formula & space group & case & functional & remark & electron affinity [eV] \\
\hline
rhombohedral CuBiSeTe & No. 166 & 2D sheet, 1 ML & rev-vdW-DF2 & - & 4.88 \\
monoclinic YMoN3(110) surface & No. 11 & d_slab = 6.0 Å & HISS+SOC & - & 3.38 \\
Cu2CrS4 & - & neutral antisite Cu on the S sublattice in a sheet, cell size N_atoms = 28 & N12-SX & doubtful & 4.64 \\
SrW2O6 & C2/m & (010) surface, 4.4 Å film & hybrid DFT (HSE06) & - & 3.34 \\
Mo2S2SeTe & Pm & sheet, 1 layer & TASK & doubtful & 3.51 \\
orthorhombic HfTiSe4(110) surface & No. 74 & d_slab = 12.9 Å & HISS & - & 5.18 \\
monoclinic Na5GaGe2(001) surface & No. 11 & d_slab = 8.1 Å & HISS & - & 2.09 \\
cubic Cs2ThCl6(111) surface & No. 225 & d_slab = 6.2 Å & TASK & - & 1.62 \\
monoclinic Bi2SO6(001) surface & No. 15 & d_slab = 15.6 Å & HISS & - & 2.07 \\
trigonal RaCoO6At(11-20) surface & No. 149 & d_slab = 5.2 Å & SCAN+rVV10 & - & 4.99 \\
orthorhombic BiInSe3(010) surface & No. 62 & d_slab = 6.1 Å & BLYP & - & 3.56 \\
ScTaO4 & P2/m & sheet, 1 layer & DFT (LDA) & - & 4.76 \\
tetragonal Cs2AgCuBr6(100) surface & No. 139 & d_slab = 3.7 Å & SOGGA & - & 5.63 \\
CdAt2 & R-3m & sheet, 3 layers & HSE06+D3 & - & 3.92 \\
HfSn2S3Se3 & - & Pb at the Sn position (next to 4 S and 2 Se) in a sheet, Pb doping level: 16.7% & DFT (PBEsol) & - & 5.79 \\
monoclinic MoReS4 & No. 8 & 2D sheet, 2 ML & HSE03 & doubtful & 4.37 \\
BaAlGeF & P4/nmm & (101) surface, 3.9 Å film & DFT (r2SCAN) & - & 2.37 \\
La2YIn3Te6 & C2/m & (010) surface, 6.7 Å film & hybrid DFT (HSE06) & - & 3.25 \\
monoclinic RhPoAt & No. 12 & 2D sheet, 3 ML & rVV10 & - & 4.43 \\
monoclinic In3Al2AsSb4(100) surface & No. 5 & d_slab = 9.9 Å & DFT (r2SCAN) & - & 3.95 \\
GaAlTe3 & Cc & (010) surface, 6.3 Å film & hybrid DFT (HSE06) & - & 4.21 \\
BiGaO3 & P21/c & (001) surface, 15.1 Å film & hybrid DFT (HSE06) & - & 2.18 \\
CaPb4S5 & Immm & (001) surface, 10.4 Å film & DFT (r2SCAN) & - & 3.59 \\
rhombohedral CdZnSe2(11-20) surface & No. 160 & d_slab = 4.1 Å & DFT (PBEsol) & - & 3.70 \\
monoclinic LaBiO2Se(010) surface & No. 11 & d_slab = 4.1 Å & DFT (PBEsol) & - & 2.27 \\
orthorhombic YInO3(001) surface & - & d_slab = 8.2 Å & DFT (LDA) & - & 4.43 \\
orthorhombic HfW2RuO8(010) surface & No. 35 & d_slab = 3.4 Å & DFT (r2SCAN) & - & 6.60 \\
orthorhombic InGaNSb(100) surface & No. 31 & d_slab = 5.7 Å & r2SCAN+SOC & - & 4.29 \\
tetragonal Cs2TiClBr5(100) surface & No. 107 & d_slab = 7.5 Å & DFT (PBEsol) & - & 4.61 \\
PtTe & - & (101) film, about 14 Å thick, with S for the outermost Te & DFT (PBEsol) & - & 5.26 \\
Rh2O3(II) & - & (010)-oriented surface, d_slab = 10.3 Å & hybrid DFT (HSE06) & - & 5.25 \\
tetragonal CaCuAs(110) surface & No. 109 & d_slab = 4.3 Å & DFT (LDA) & - & 3.81 \\